Within ωB97M-V/SMD//B3LYP-D4, the second transition state in the aqueous cleavage of the In-Sb bond of In(OH)2(H2O)-SbH2 (a cluster model of InSb) by acid hydrolysis with H3O⁺ (3 further explicit waters, etchant at 1 mol/L, hydrolysis; at this point: In-Sb breaks) is found to have an In(central)–Sb(leaving) Wiberg index of 0.21, a central In atomic charge (IAO) of 1.61 e and an IAO charge on the leaving Sb of 0.42 e.